Relaxed structures from a DFT study of these cases:
- the reaction Sc* + F* + HBr(g) → ScBr* + HF(g) at a top Sc atom (originally bonded to 6 F) on ScF3(100) at its sixfold site
- the reaction ScBr* + 2 F* → Sc vacancy + ScF2Br(g) at a top Sc atom (originally bonded to 6 F) on ScF3(100) at its sixfold site
- the reaction Sc* + 3 F* → Sc vacancy + ScF3(g) at a top Sc atom (originally bonded to 6 F) on ScF3(100) at its sixfold site
- the reaction Sc* + 3 F* + HBr(g) → Sc vacancy + ScF2Br(g) + HF(g) at a top Sc atom (originally bonded to 6 F) on ScF3(100) at its sixfold site
- the etch reaction ScF3(s) + HBr(g) → ScF2Br(g) + HF(g) of bulk ScF3 (Pm-3m)
- the reaction Sc* + F* + SiBr4(g) → ScBr* + SiFBr3(g) at a top Sc atom (originally bonded to 6 F) on ScF3(100) at its sixfold site
- the reaction Sc* + 3 F* + SiBr4(g) → Sc vacancy + ScF2Br(g) + SiFBr3(g) at a top Sc atom (originally bonded to 6 F) on ScF3(100) at its sixfold site
- a top Sc atom (originally bonded to 6 F) carrying 1 Br (the surface has 1 F fewer) on ScF3(100) at its sixfold site

They can include metastable forms and reference structures, such as a clean host or a free molecule. Learned potentials proposed many of the starting structures, and made any amorphous part.

A slab (BrF89Sc30), relaxed in r2SCAN+rVV10 with the first 35 atoms held:
120
Lattice="12.7155 0 0 0 12.7155 0 0 0 32.5" pbc="T T F"
F 8.837 1.39 6.002
F 1.21 3.934 6.002
F 6.298 6.477 6
F 11.379 9.02 6.001
F 3.749 11.561 6.002
Sc 8.912 1.263 7.825
Sc 1.282 3.806 7.824
Sc 6.368 6.349 7.822
Sc 11.455 8.892 7.823
Sc 3.825 11.435 7.824
F 10.866 0.598 7.906
F 0.639 1.844 7.917
F 3.237 3.141 7.907
F 5.725 4.387 7.915
F 8.323 5.684 7.906
F 10.812 6.931 7.918
F 0.694 8.227 7.903
F 3.183 9.474 7.919
F 5.78 10.771 7.904
F 8.268 12.017 7.918
F 4.487 0.663 8.087
F 6.963 1.904 8.101
F 9.573 3.205 8.089
F 12.049 4.447 8.099
F 1.943 5.748 8.091
F 4.419 6.989 8.096
F 7.029 8.292 8.088
F 9.506 9.533 8.1
F 12.117 10.835 8.087
F 1.877 12.076 8.102
Sc 0.005 0.001 8.293
Sc 5.091 2.544 8.293
Sc 10.177 5.087 8.293
Sc 2.548 7.63 8.292
Sc 7.634 10.173 8.293
F 8.982 1.146 9.975
F 1.346 3.686 9.975
F 6.432 6.235 9.973
F 11.521 8.774 9.973
F 3.896 11.321 9.974
F 12.632 0.149 10.207
F 5.007 2.682 10.207
F 10.098 5.225 10.208
F 2.469 7.769 10.207
F 7.552 10.311 10.208
Sc 8.908 1.261 11.929
Sc 1.28 3.805 11.928
Sc 6.366 6.347 11.927
Sc 11.452 8.889 11.927
Sc 3.824 11.433 11.927
F 4.434 0.641 11.998
F 6.982 1.872 11.974
F 9.521 3.184 11.993
F 12.071 4.415 11.983
F 1.892 5.73 11.988
F 4.441 6.959 11.987
F 6.977 8.271 11.998
F 9.527 9.5 11.98
F 12.061 10.815 11.986
F 1.898 12.047 11.97
F 10.816 0.656 12.229
F 0.673 1.896 12.214
F 3.187 3.197 12.214
F 5.76 4.438 12.202
F 8.275 5.741 12.214
F 10.846 6.98 12.205
F 0.644 8.285 12.214
F 3.216 9.525 12.198
F 5.731 10.828 12.22
F 8.304 12.067 12.201
Sc 5.094 2.532 12.272
Sc 10.181 5.074 12.272
Sc 2.551 7.619 12.271
Sc 7.639 10.161 12.272
Sc 0.008 12.704 12.261
F 8.793 1.421 13.99
F 1.199 3.977 13.989
F 6.279 6.494 13.99
F 11.362 9.042 13.991
F 3.726 11.579 13.991
F 5.154 2.41 14.225
F 10.25 4.943 14.225
F 2.613 7.511 14.225
F 7.719 10.045 14.225
F 0.094 12.549 14.215
Sc 8.907 1.268 15.902
Sc 1.272 3.807 15.902
Sc 6.361 6.352 15.905
Sc 11.444 8.899 15.907
Sc 3.813 11.441 15.906
F 10.791 0.618 15.971
F 0.666 1.91 15.99
F 3.138 3.159 16.112
F 5.748 4.472 16.099
F 8.231 5.701 16.084
F 10.844 7.013 16.081
F 0.599 8.264 16.108
F 3.207 9.563 16.127
F 5.688 10.801 16.065
F 8.312 12.102 16.121
F 4.446 0.564 16.295
F 7.051 1.863 16.285
F 9.551 3.101 16.304
F 12.137 4.394 16.309
F 1.907 5.653 16.269
F 4.508 6.956 16.288
F 7.003 8.194 16.276
F 9.597 9.497 16.315
F 12.085 10.756 16.251
F 1.946 12.043 16.265
Sc 0.003 12.708 16.323
Sc 5.095 2.528 16.376
Sc 10.183 5.071 16.374
Sc 2.55 7.614 16.377
Sc 7.636 10.16 16.374
F 5.036 2.668 18.196
F 10.097 5.242 18.189
F 2.478 7.723 18.198
F 7.522 10.289 18.191
Br 12.56 0.259 18.772

A slab (BrF89Sc30), relaxed in r2SCAN+rVV10 with the first 35 atoms held:
120
Lattice="12.7155 0 0 0 12.7155 0 0 0 32.5" pbc="T T F"
F 8.837 1.39 6.002
F 1.21 3.934 6.002
F 6.298 6.477 6
F 11.379 9.02 6.001
F 3.749 11.561 6.002
Sc 8.912 1.263 7.825
Sc 1.282 3.806 7.824
Sc 6.368 6.349 7.822
Sc 11.455 8.892 7.823
Sc 3.825 11.435 7.824
F 10.866 0.598 7.906
F 0.639 1.844 7.917
F 3.237 3.141 7.907
F 5.725 4.387 7.915
F 8.323 5.684 7.906
F 10.812 6.931 7.918
F 0.694 8.227 7.903
F 3.183 9.474 7.919
F 5.78 10.771 7.904
F 8.268 12.017 7.918
F 4.487 0.663 8.087
F 6.963 1.904 8.101
F 9.573 3.205 8.089
F 12.049 4.447 8.099
F 1.943 5.748 8.091
F 4.419 6.989 8.096
F 7.029 8.292 8.088
F 9.506 9.533 8.1
F 12.117 10.835 8.087
F 1.877 12.076 8.102
Sc 0.005 0.001 8.293
Sc 5.091 2.544 8.293
Sc 10.177 5.087 8.293
Sc 2.548 7.63 8.292
Sc 7.634 10.173 8.293
F 8.988 1.147 9.978
F 1.323 3.682 9.994
F 6.412 6.243 9.973
F 11.505 8.743 9.974
F 3.891 11.313 9.976
F 12.634 0.197 10.197
F 5.025 2.67 10.207
F 10.126 5.243 10.207
F 2.481 7.797 10.205
F 7.553 10.312 10.209
F 12.049 10.829 11.837
Sc 8.91 1.27 11.931
F 1.882 5.741 11.917
Sc 6.359 6.347 11.928
Sc 11.453 8.904 11.926
Sc 3.821 11.423 11.93
F 4.431 0.629 12.003
F 6.988 1.865 11.986
F 9.512 3.195 11.992
Sc 1.279 3.807 11.97
F 12.058 4.406 12.033
F 4.436 6.955 12.013
F 6.962 8.278 12.009
F 9.524 9.497 11.997
F 1.893 12.042 11.977
F 10.822 0.666 12.233
F 0.675 1.879 12.227
F 3.194 3.186 12.2
F 5.762 4.433 12.204
F 8.272 5.758 12.159
F 0.642 8.304 12.218
F 3.218 9.516 12.212
F 5.731 10.833 12.229
F 8.31 12.072 12.204
Sc 0.002 12.7 12.219
Sc 5.092 2.525 12.268
Sc 10.177 5.091 12.266
F 10.853 7.001 12.251
Sc 2.54 7.608 12.268
Sc 7.638 10.165 12.27
F 8.847 1.419 14.005
F 1.283 4.083 13.991
F 6.313 6.47 13.998
F 11.422 9.195 13.999
F 3.7 11.55 13.998
F 5.19 2.365 14.215
F 10.129 5.006 14.216
F 2.571 7.461 14.224
F 7.727 10.058 14.225
F 12.668 12.239 14.155
F 0.59 1.815 15.1
Sc 8.894 1.307 15.92
Sc 1.203 3.628 15.916
Sc 6.346 6.336 15.915
Sc 11.476 9.011 15.915
Sc 3.795 11.374 15.906
F 3.114 3.043 15.996
F 10.84 7.117 16.047
Sc 0.056 0.135 16.085
F 10.805 0.65 16.138
F 5.73 4.448 16.084
F 12.073 4.361 16.106
F 0.598 8.305 16.117
F 3.175 9.505 16.138
F 5.675 10.766 16.053
F 8.314 12.125 16.122
F 8.213 5.721 16.182
F 1.912 12.042 16.238
F 4.435 0.501 16.301
F 7.036 1.853 16.294
F 9.517 3.147 16.309
Sc 10.196 5.135 16.346
F 1.856 5.525 16.303
F 4.483 6.921 16.285
F 6.989 8.198 16.264
F 9.616 9.572 16.315
Sc 5.054 2.492 16.352
Sc 2.499 7.494 16.367
Sc 7.634 10.166 16.36
F 12.103 10.888 16.437
Br 0.63 1.861 18.035
F 4.99 2.649 18.171
F 10.247 5.286 18.167
F 2.439 7.665 18.186
F 7.529 10.304 18.181

A slab (BrF89Sc30), relaxed in r2SCAN+rVV10 with the first 35 atoms held:
120
Lattice="12.7155 0 0 0 12.7155 0 0 0 32.5" pbc="T T F"
F 8.837 1.39 6.002
F 1.21 3.934 6.002
F 6.298 6.477 6
F 11.379 9.02 6.001
F 3.749 11.561 6.002
Sc 8.912 1.263 7.825
Sc 1.282 3.806 7.824
Sc 6.368 6.349 7.822
Sc 11.455 8.892 7.823
Sc 3.825 11.435 7.824
F 10.866 0.598 7.906
F 0.639 1.844 7.917
F 3.237 3.141 7.907
F 5.725 4.387 7.915
F 8.323 5.684 7.906
F 10.812 6.931 7.918
F 0.694 8.227 7.903
F 3.183 9.474 7.919
F 5.78 10.771 7.904
F 8.268 12.017 7.918
F 4.487 0.663 8.087
F 6.963 1.904 8.101
F 9.573 3.205 8.089
F 12.049 4.447 8.099
F 1.943 5.748 8.091
F 4.419 6.989 8.096
F 7.029 8.292 8.088
F 9.506 9.533 8.1
F 12.117 10.835 8.087
F 1.877 12.076 8.102
Sc 0.005 0.001 8.293
Sc 5.091 2.544 8.293
Sc 10.177 5.087 8.293
Sc 2.548 7.63 8.292
Sc 7.634 10.173 8.293
F 8.986 1.182 9.983
F 1.373 3.783 9.976
F 6.444 6.244 9.975
F 11.539 8.861 9.995
F 3.881 11.351 9.976
F 12.591 0.023 10.205
F 5.012 2.659 10.212
F 10.07 5.138 10.206
F 2.452 7.71 10.21
F 7.554 10.306 10.205
Sc 8.912 1.276 11.938
F 0.704 1.878 11.93
Sc 1.278 3.802 11.933
Sc 6.369 6.356 11.929
Sc 3.828 11.434 11.931
F 4.404 0.653 12.045
F 6.981 1.865 12.012
F 12.068 4.395 12.022
F 4.437 6.935 11.961
F 10.872 6.961 12.011
F 6.962 8.287 12.018
Sc 11.457 8.893 11.974
F 9.528 9.516 12.003
F 1.888 12.017 12.023
F 9.506 3.2 12.081
F 1.86 5.725 12.143
F 3.25 9.516 12.149
Sc 0.013 0.01 12.235
F 10.828 0.679 12.221
F 3.197 3.231 12.224
F 5.782 4.436 12.189
F 8.28 5.768 12.224
F 0.672 8.322 12.221
F 12.054 10.832 12.169
F 5.74 10.864 12.188
F 8.319 12.08 12.174
Sc 5.094 2.542 12.277
Sc 10.186 5.098 12.273
Sc 2.558 7.621 12.274
Sc 7.644 10.176 12.266
F 8.851 1.373 14.012
F 1.119 3.647 14.014
F 6.257 6.485 13.997
F 11.281 8.718 13.996
F 3.736 11.502 14.008
F 0.224 0.404 14.177
F 5.155 2.438 14.236
F 10.289 5.127 14.233
F 2.716 7.559 14.223
F 7.657 10.127 14.217
F 12.107 10.908 15.114
Sc 8.92 1.348 15.927
Sc 1.228 3.706 15.934
Sc 6.36 6.389 15.914
Sc 11.521 9.084 15.924
Sc 3.825 11.419 15.924
F 0.67 8.361 15.973
F 3.11 3.104 16.125
F 5.743 4.497 16.131
F 1.89 5.583 16.123
F 8.242 5.777 16.12
F 5.699 10.836 16.113
Sc 12.681 12.569 16.106
F 10.813 0.659 16.182
F 9.569 3.2 16.201
F 6.999 8.243 16.239
F 3.225 9.557 16.247
F 9.616 9.63 16.158
F 1.925 12.057 16.229
F 8.307 12.184 16.161
F 4.436 0.564 16.282
F 7.063 1.925 16.296
F 12.129 4.406 16.29
F 4.508 6.969 16.334
F 10.907 7.167 16.278
Sc 5.089 2.541 16.375
Sc 10.219 5.217 16.378
Sc 2.526 7.576 16.351
Sc 7.669 10.21 16.358
F 0.612 1.824 16.454
Br 12.132 10.827 18.05
F 5.015 2.635 18.2
F 10.111 5.155 18.201
F 2.341 7.535 18.168
F 7.601 10.271 18.185

A slab (BrF89Sc30), relaxed in r2SCAN+rVV10 with the first 35 atoms held:
120
Lattice="12.7155 0 0 0 12.7155 0 0 0 32.5" pbc="T T F"
F 8.837 1.39 6.002
F 1.21 3.934 6.002
F 6.298 6.477 6
F 11.379 9.02 6.001
F 3.749 11.561 6.002
Sc 8.912 1.263 7.825
Sc 1.282 3.806 7.824
Sc 6.368 6.349 7.822
Sc 11.455 8.892 7.823
Sc 3.825 11.435 7.824
F 10.866 0.598 7.906
F 0.639 1.844 7.917
F 3.237 3.141 7.907
F 5.725 4.387 7.915
F 8.323 5.684 7.906
F 10.812 6.931 7.918
F 0.694 8.227 7.903
F 3.183 9.474 7.919
F 5.78 10.771 7.904
F 8.268 12.017 7.918
F 4.487 0.663 8.087
F 6.963 1.904 8.101
F 9.573 3.205 8.089
F 12.049 4.447 8.099
F 1.943 5.748 8.091
F 4.419 6.989 8.096
F 7.029 8.292 8.088
F 9.506 9.533 8.1
F 12.117 10.835 8.087
F 1.877 12.076 8.102
Sc 0.005 0.001 8.293
Sc 5.091 2.544 8.293
Sc 10.177 5.087 8.293
Sc 2.548 7.63 8.292
Sc 7.634 10.173 8.293
F 8.973 1.161 9.982
F 1.352 3.673 9.978
F 6.431 6.243 9.971
F 11.533 8.804 9.969
F 3.92 11.32 9.991
F 12.657 0.134 10.207
F 4.938 2.685 10.199
F 10.102 5.207 10.206
F 2.479 7.768 10.207
F 7.524 10.313 10.21
F 6.971 1.907 11.827
Sc 1.294 3.802 11.93
Sc 6.376 6.35 11.925
Sc 11.449 8.892 11.92
Sc 3.812 11.437 11.945
F 1.898 12.075 11.892
Sc 8.892 1.267 11.955
F 9.571 3.173 12.041
F 12.1 4.45 11.985
F 1.928 5.715 11.982
F 4.457 6.993 12.012
F 7 8.267 11.984
F 9.536 9.533 11.97
F 4.459 0.629 12.056
F 10.813 0.615 12.117
F 12.085 10.811 12.058
F 0.635 1.907 12.234
F 3.184 3.161 12.236
F 5.731 4.457 12.171
F 8.276 5.714 12.204
F 10.823 6.996 12.153
F 0.637 8.264 12.198
F 3.189 9.532 12.215
F 8.278 12.067 12.209
Sc 0.01 12.711 12.248
Sc 5.112 2.535 12.253
Sc 10.194 5.075 12.263
Sc 2.552 7.617 12.264
Sc 7.633 10.164 12.272
F 5.709 10.807 12.294
F 8.528 1.472 13.96
F 1.23 3.944 14.004
F 6.323 6.481 13.994
F 11.362 8.99 13.993
F 3.584 11.59 14.022
F 5.263 2.479 14.204
F 10.323 5.038 14.211
F 2.563 7.465 14.217
F 7.748 9.967 14.219
F 0.395 12.513 14.215
F 10.799 0.707 14.766
Sc 9.083 1.216 15.849
Sc 1.344 3.795 15.911
Sc 6.415 6.347 15.908
Sc 11.471 8.902 15.903
Sc 3.903 11.413 15.913
Sc 12.245 0.16 16.022
F 3.308 9.518 15.986
F 8.464 12.028 15.975
F 4.591 0.544 16.109
F 0.462 1.966 16.093
F 3.183 3.075 16.085
F 9.698 3.1 16.123
F 8.298 5.723 16.07
F 10.947 7.013 16.129
F 0.653 8.391 16.146
F 5.749 10.782 16.052
F 11.831 10.89 16.134
F 5.825 4.464 16.162
F 4.539 6.93 16.248
F 7.205 1.827 16.337
Sc 5.238 2.487 16.34
F 12.23 4.465 16.314
Sc 10.25 5.062 16.347
F 1.973 5.637 16.288
Sc 2.595 7.617 16.349
F 7.017 8.192 16.329
F 9.61 9.384 16.367
Sc 7.704 10.152 16.358
F 10.67 0.662 17.16
Br 1.807 12.078 17.381
F 5.035 2.548 18.155
F 10.128 5.142 18.171
F 2.554 7.776 18.169
F 7.584 10.389 18.167
